Simulation summary

formula; symmetry; system; functional; remark; result
rhodium metal; Fm-3m; free-standing [111] nanowire (d = 0.8 nm), periodic cell containing 24 atoms; r²SCAN; "this method missed its lab check on elements' work functions; magnetic here, unlike the bulk, perhaps spuriously"; work function Φ 4.32 eV
gaseous Mn(OH)⁻; -; sextet, anion of: hydroxomanganese; ωB97X-D3(BJ); -; "harmonic vibrational frequency of mode 1 of 3 (ascending order) 443 cm^-1; harmonic vibrational frequency of mode 2 of 3 (ascending order) 501 cm^-1; harmonic vibrational frequency of mode 3 of 3 (ascending order) 3884 cm^-1"
surface reaction MoO(NH3)(OH)(ads) → MoO2(NH3)(ads) + H(ads) on the Mo/N-terminated (001) plane of β-Mo2N; -; -; r²SCAN+rVV10//rev-vdW-DF2; the same calculation in rev-vdW-DF2 missed its lab check; forward barrier E_a,fwd, referenced to the adsorbed reactant 0.86 eV
neutral Cl atom interacting with a neutral Ru atom in vacuum; -; lowest state found, classical two-body scattering using the repulsive portion of V(R), COM collision energy; scalar-relativistic r²SCAN; not checked against measurements; "MTCS at 100 eV 3.72 Å²; MTCS at 300 eV 2.35 Å²; MTCS at 1000 eV 1.24 Å²; MTCS at 3000 eV 0.601 Å²"
perovskite compound BaZrO3; -; film orientation: (001), biaxial strain: 0%, SG: C2/m, axes: pseudocubic, a ≤ b; LDA; "the same calculation in PBEsol on the r2SCAN+rVV10 structure missed its lab check; its symmetry isn't settled"; "optical dielectric constant along the a axis 4.92; ε^∞_bb 4.91; optical permittivity ε_∞ along c 4.96"
the gas-phase dissociation SiCpCl3 → SiCpCl2 + Cl; -; -; ωB97M-V//ωB97X-D3(BJ); not checked against measurements; energy required to break the bond at T = 0 K 4.85 eV
H_i defect in amorphous In-Ga-Zn oxide, cation ratio In:Ga:Zn = 2:3:1; -; averaged over samples; r²SCAN + transition-state theory; "a learned potential made the glass; the activation energy is too high, to judge by measurements"; effective activation energy of defect diffusion, charge state +1, 100 to 400 °C 1.32 eV
gas-phase protolysis Ru(EtCp)2 + HCl → Ru(EtCp)Cl + EtCpH; -; EtCpH: 1-ethylcyclopentadiene; ωB97M-V//ωB97X-D3(BJ); -; "Eckart tunnelling factor κ at 100 °C for the highest TS 1; Eckart tunnelling factor κ at 200 °C for the highest TS 1; Eckart tunnelling factor κ at 300 °C for the highest TS 1; Eckart tunnelling factor κ at 400 °C for the highest TS 1"
polar orthorhombic (Pca21) ZrO2; -; (001) film at +1% biaxial strain; LDA; not checked against measurements; "cell length a 5.266 Å; b-axis lattice parameter 5.066 Å; lattice constant c 4.996 Å"
W; Im-3m; averaged over orientations, single crystal with fully diffuse surfaces; r²SCAN + a Boltzmann size-effect model; not checked against measurements; "resistivity of a 5 nm wide square wire at 295 K 22.2 uOhm cm; resistivity of a 10 nm wide square wire at 295 K 13.6 uOhm cm; resistivity of a 20 nm wide square wire at 295 K 9.19 uOhm cm; resistivity of a 50 nm wide square wire at 295 K 6.54 uOhm cm"
monoclinic hafnia; -; Ni_i center, charge +3, spin 1/2, about C1 symmetry, nucleus: O with 1 Ni at 1.83 Å and 3 Hf at 2.19 to 2.28 Å, 1.83 Å from the atom with the most spin; PBEsol on HSE06 geometries; -; "isotropic hyperfine parameter a for ¹⁷O -2.29 MHz; A_dip(¹⁷O) (A∥ = A_iso + 2A_dip) 1.52 MHz; ¹⁷O quadrupolar coupling constant C_Q -5.80 MHz; site spin magnetisation (Voronoi-cell integration) -0.002 electrons"
loss of OH from TiF(OH)2 to give TiF(OH) in the gas phase; -; -; r²SCAN-D4//ωB97X-D3(BJ); not checked against measurements; energy required to break the bond at T = 0 K 5.16 eV
NCCN adsorbed on Ru(0001); -; -; RPBE//rev-vdW-DF2; the same calculation in rev-vdW-DF2 missed its lab check; formation energy relative to NH3(g), CH4(g) and H2(g) 5.53 eV
α-quartz SiO2(10-10) with 7.6 vicinal silanols per nm²; -; reaction O-H* + HfCl4 → O-HfCl3* + HCl (first ligand exchange), in-plane supercell area 1.31 nm²; transition-state theory on r²SCAN+rVV10; "this method missed its lab check on barriers; a lower path may exist"; "log10 of the gas-surface reaction rate in s⁻¹ per free site at a reactant gas pressure of 1 Torr and 300 °C 4.0; log10 of the gas-surface reaction rate in s⁻¹ per free site at a reactant gas pressure of 1 Torr and 400 °C 3.7; log10 of the rate constant in s⁻¹ from the adsorbed state at 100 °C 4.3; log10 of the rate constant in s⁻¹ from the adsorbed state at 200 °C 6.3; log10 of the rate constant in s⁻¹ from the adsorbed state at 300 °C 7.6; log10 of the rate constant in s⁻¹ from the adsorbed state at 400 °C 8.5"
clean CoSi2(111) with the surface stacking sequence Si/Co/Si; -; "F atom (bonded to C; F-C 1.34 Å; one of 2 alike) of intact adsorbed hexafluorobutadiene, adsorbate coverage of 0.91 per nm²"; PBEsol ΔSCF on r²SCAN+rVV10 geometries; "its lab check passed, but had no case like this; at best metastable, as a reacted form is lower"; F 1s core-level binding energy relative to E_F (calibrated against one experimental peak) 686.49 eV
diamond (carbon); -; Cr_C center; HSE06; this charge state isn't settled; "nearest-neighbour Cr–C distance, charge state 0 1.77 Å; off-center displacement of Cr (charge state 0) 0.03 Å; nearest-neighbour Cr–C distance, charge state -1 1.77 Å; off-center displacement of Cr (charge state -1) 0.02 Å"
dissociation of adsorbed SiH3Cl into SiH2Cl* and H* on Si-terminated t-MoSi2(112) (tetragonal); -; -; RPBE//rev-vdW-DF2; the reactant is unbound in this method, so this means little; forward barrier E_a,fwd, referenced to the adsorbed reactant 0.34 eV
gaseous NbHI4; -; -; ωB97X-D3(BJ); -; μ 0.61 D
4H-silicon carbide; -; Mo_C center, 4H crystal, +2 charged defects at 1E20 cm^-3, Mo relaxes away from the C h-site, interstitial-like with an adjacent vacancy, no scattering by free electrons or holes, direction-averaged; PBEsol (partly with r²SCAN force constants) + T-matrix and Boltzmann transport; "the same calculation in r2SCAN missed its lab check on dopants that give free carriers; the defect's scattering is probably a little low; from a small supercell, whose images affect the defect strongly"; "reduction in lattice thermal conductivity at 300 K 74 %; increase in inverse thermal conductivity at 300 K 6.6 m K/kW"
Cl diffusing along a symmetric Σ5 (310)[001] tilt boundary in BCC molybdenum; -; -; RPBE; the same calculation in r2SCAN missed its lab check; "Cl interstitial(cy) migration barrier along [001] 0.87 eV; Cl interstitial(cy) migration barrier along [1-30] 0.87 eV"
H–Si(100)(2×1) with one Si–H bond per dimer atom; -; "surface Si atom (bonded to H and 2 Si, and to Cl of the adsorbate; 0.1 Å above the adsorbate-free surface's top heavy atom) beside reacted ClF3 (split into Cl (on Si) and 3 × F (on Si)), adsorbate coverage of 0.85 per nm²"; PBEsol ΔSCF on r²SCAN+rVV10 geometries; other products may be lower; "Si 2p3/2 core ionization energy (relative to the vacuum level of the surface with no adsorbate, calibrated using one experimental peak) 104.96 eV; Si 2p3/2 chemical shift referenced to the substrate's own Si 2p3/2 line 0.97 eV"
Si30C10O55H30 supercell representing OSG (SiCOH) with 1 terminal methyl per 3 Si; -; one CH4 molecule, most stable site in a single supercell, center 2.38 Å from the nearest unperturbed host atom, shortest guest–host distance d(H–H) = 2.27 Å; rev-vdW-DF2 on r²SCAN+rVV10 geometries; "not checked against measurements; the glass is a bond-switching model"; insertion energy (from the gas phase, negative when bound) -0.25 eV
freestanding (101)-oriented Hf0.5Zr0.5O2 thin film 8 cation layers thick, cut from the ferroelectric orthorhombic Pca2_1 phase; -; polar axis along c, alternating Hf and Zr planes, 4 H2O adsorbed per 37 Å² surface cell on each side; one-shot HSE06 on r²SCAN+rVV10 orbitals and geometries; "not checked against measurements; it may have no barrier to the lower form; some molecules are loosely bound and turn easily; sensitive to the arrangement of H; only metastable; the k-mesh can miss a band edge"; "ionisation energy E_I on the P+ side 4.52 eV; ionization energy (IE) at the face with negative polarization charge 6.76 eV"
amorphous Ta2O5 with 4.7 OH per nm²; -; "reaction Ru(tmm)(CO)3 → Ru(tmm)(CO)2* + CO (Ru(tmm)(CO)3 = tricarbonyl(trimethylenemethane)ruthenium) at a full inhibitor layer of acetic acid (bound by AcOH + OH* → C2H3O2* + H2O; 3.9 per nm²), 1.27 nm² cell"; rev-vdW-DF2//r²SCAN+rVV10; "not checked against measurements; one patch of a glass that a learned potential made; the reference layer relaxed to a lower form; the slab has a lower form"; adsorbed-product state energy with respect to the isolated reactants 0.71 eV